When a N atom occupying an O lattice site (N_O) in Sc6Al2O [Fm-3m] (1 in 4) is calculated with LDA, the DOS within ~0.4 eV of EF is 0.938 states/eV per atom.

When a neutral Mg vacancy in MgZr2N [R3m] (28-atom cell) is calculated with MGGAC, the DOS within ~0.4 eV of EF is 0.594 states/eV per atom.

We ran LDA on a Hf atom occupying an Al lattice site (Hf_Al) in CsCl-type RuAl (1 in 16) and found that its DOS within ~0.4 eV of EF is 0.754 states/eV per atom.

When a neutral vacancy on the N sublattice (V_N) in NbO-type MoN (24-atom cell) is calculated with GGA-PBEsol, the DOS within ~0.4 eV of EF is 0.454 states/eV per atom.

When Cu substituting for Co in Mo2Ir3Co3 [P-6m2] (1 in 9) is calculated with r²SCAN, the DOS within ~0.4 eV of EF is 0.581 states/eV per atom, the spin polarisation of the electronic states near the Fermi level is -5.82 %, the M_tot per cell is 10.59 μB and the largest atomic spin magnetic moment is 1.631 μB.

When a Mg atom occupying a Ti lattice site (Mg_Ti) in TiSi2 [P3212] (1 in 9) is calculated with LDA, the DOS within ~0.4 eV of EF is 0.413 states/eV per atom.

When a Pb atom occupying a Bi lattice site (Pb_Bi) in Sc5SnBi4 [I4/m] (1 in 12) is calculated with GGA-PBEsol, the DOS within ~0.4 eV of EF is 0.418 states/eV per atom.

We ran SCAN on NbCr6Ge6 [P6/mmm] and found that its DOS within ~0.4 eV of EF is 0.824 states/eV per atom.